DFT results

According to PBE+D4, rhombohedral Sb (R-3m, no. 166) (remark: doubtful: the k-mesh, or the interpolation on it, may be too coarse) has a density of states within about 0.2 eV of the Fermi level of 0.090 states/eV per atom.